Computed values

formula; case; theory; remark; (0/-1) charge transition level above the a-HfO₂ VBM [eV]
V_O near the a-HfO₂/a-SiO₂ interface; d_int = 2.0 Å (in a-HfO₂, from interface #1); TASK; "one site in one model; the same calculation in HSE06 missed its lab check"; 4.11